DFT results

At the r2SCAN+rVV10 level, a neutral Zn vacancy in Zn$_2$Bi$_2$Sb$_4$Te$_4$Se$_3$S$_4$ in P$\bar{3}$m1 shows a change of the net moment by a vacancy of 0.00 μB.
According to DFT-HSE06, a neutral O vacancy in pyrochlore gadolinium pyrogermanate has a change of the net moment by a vacancy of 0.00 μB.
According to DFT-r2SCAN, a neutral O vacancy in Cu2WMoO8 in P-1 has a change of the net moment by a vacancy of 1.01 μB.
According to r2SCAN+U, a neutral O vacancy in LiFeAl4O8 in F-43m has a change of the net moment by a vacancy of 0.00 μB.
According to DFT-r2SCAN, a neutral O vacancy in TaZrRa$_2$O$_6$ in P6$_3$/mmc has a change of the net moment by a vacancy of 0.00 μB.
At the DFT-r2SCAN level, a neutral Sc vacancy in CoSc$_3$Si$_2$ in Pnma shows a change of the net moment by a vacancy of 6.07 μB.
At the DFT-r2SCAN level, a neutral Fe vacancy in Pt$_2$Co$_3$Fe in Cmmm shows a change of the net moment by a vacancy of -2.38 μB.
At the r2SCAN+rVV10 level, a neutral Te vacancy in CuSr$_2$AsTe in P6$_3$/mmc shows a change of the net moment by a vacancy of 0.00 μB.
At the DFT-r2SCAN level, a neutral O vacancy in Zr$_2$O$_9$As$_2$ in Cmce shows a change of the net moment by a vacancy of 0.00 μB.
According to DFT-r2SCAN, a neutral Lu vacancy in Lu8O11 in Cc has a change of the net moment by a vacancy of 1 μB.
At the DFT-r2SCAN level, a neutral N vacancy in Zr$_7$Sc$_8$N$_6$ in R$\bar{3}$m shows a change of the net moment by a vacancy of 0.00 μB.
According to DFT-r2SCAN, a neutral Pt vacancy in Pt$_5$LuSi in P4/mmm has a change of the net moment by a vacancy of 0.00 μB.